| Compound | Symmetry | System | Method | Remark | Result |
|---|---|---|---|---|---|
| monoclinic Pt2 S1 Se5 Ta1 | Cm, monoclinic | 2D sheet, 1 layer thick | rVV10 | doubtful | work function φ 4.6 eV |
| HfNb2MoC4 | C2/m | (010) surface, 7.9 Å film | r2SCAN | - | surface formation energy 3.1 J/m2 |